First-principles data

Ba2NiO4 (Fmmm) / PET-OMat-S (machine-learned potential) / volume: 16 Å³ per atom
AgGaSe2 (silver gallium selenide) (P-4m2), zinc replacing gallium (Zn_Ga), sublattice concentration 1/8 / MACE-MPA-0+D3(BJ) (machine-learned potential) / substitution energy: 0.3 eV
AgAl2PtTi2(11-20) surface (P-6m2), 8.8 Å thick / DFT-r2SCAN / mean distance to the nearest neighbour: 2.608 Å / distance between the film's outermost nuclei: 7.051 Å / shortest distance between two atoms: 2.488 Å
Br2CsFSn (P-1) / DFT-HSE06 / lattice constant a: 4.469 Å / lattice constant b: 8.741 Å / lattice constant c: 8.883 Å
AsBa2Cu4Sb3 (C222), lead replacing antimony (Pb_Sb) (4-fold site), sublattice concentration 1/9 / DFT-PBEsol / density of states within about 0.4 eV of the Fermi level: 0.330 states/eV per atom
Sc4Zr5(1 1 0) surface (I4/mmm), 6.7 Å thick / DFT (LDA) / work function: 2.7 eV
CoNi5Zn6(0 1 0) surface (Cmmm), 5.8 Å thick / DFT-r2SCAN / density of states within about 0.2 eV of the Fermi level: 0.514 states/eV per atom
AlC2MoTi2 (P63mc), neutral titanium on the aluminum site (Ti_Al), periodic cell with 48 atoms / DFT-HSE06 / density of states within about 0.4 eV of the Fermi level: 0.293 states/eV per atom
Hf2Se3Te (Pm), neutral oxygen interstitial (O_i), periodic cell with 24 atoms / HISS+SOC / calculated widest gap near the Fermi level: 1.075 eV / calculated gap between filled and empty levels: 1.075 eV
β-Cl3CrRb(1 0 0) surface (C2/m), 6.0 Å thick / AM05 (remark: not the ground state) / calculated band gap: 0.3 eV
InZr5(1 0 0) surface (Cmmm), 6.6 Å thick / DFT-PBEsol / surface energy: 1.7 J/m²
Sc4SiTe3 (P2/c) / DFT (LDA) / density of states within about 0.4 eV of the Fermi level: 0.474 states/eV per atom